Calculated properties

PBEsol run on In2Al5As5Bi2 (space group R3m) finished: volume = 26.8 Å³/atom
vdW-DF-cx run on ScInTe2 (space group P63/mmc) finished: volume = 29.4 Å³/atom
PET-OMat-S (machine-learned potential) run on InAlP2 (space group I-42d), (001) biaxial strain, ε = +1.5% finished: lowest optical phonon at the zone centre (negative if imaginary) = 83.05 cm⁻¹
r2SCAN run on In2Ga2AlAs5 (space group I-4m2), (001) biaxial strain, ε = +1.6% finished: lowest optical phonon at the zone centre (negative if imaginary) = 50.42 cm⁻¹